Calculated properties

At the level of a mean-field microkinetic model on optB88-vdW//rev-vdW-DF2 (worse than guessing on published processes), thermally driven rhodium ALD on (211)-oriented Rh with (η5-C5H4Et)Rh(1,5-cod) in the first half-cycle and O3 in the second (doses: 10 Pa for 2 s then 100 Pa for 10 s, with 5 s purges, cod: 1,5-cyclooctadiene) (remark: this model missed its lab check; depends on steps whose barriers are unknown; every site acts as a step edge in the model; the precursor already loosens a ligand as it lands; the model has no sink for the precursor's carbon, so any that stays limits growth; no sign that the precursor is stable; crowding rests on a rough rule; saturation is unsure, as dense layers rebuild the surface) shows an upper temperature limit of the ALD window (scanned from 50 to 400 °C) of 400 °C.

At the level of a mean-field microkinetic model on rev-vdW-DF2 (worse than guessing on published processes), thermal ALD of TiSi2 on Si/Ti-terminated C54-TiSi2(131) (axes a < b < c) from Ti(N(CH3)2)4, then SiH4, then H2 (doses: 10 Pa for 2 s then 100 Pa for 10 s then 100 Pa for 10 s, with 5 s purges) (remark: this model missed its lab check; the model has no sink for the precursor's carbon, so any that stays limits growth; no sign that the precursor is stable; saturation is unsure, as dense layers rebuild the surface; rests on which adsorbates are assumed to crowd each other; the precursor may go on decomposing, so the real window may end far lower; the film may be impure) shows an upper temperature limit of the ALD window (scanned from 50 to 400 °C) of 400 °C.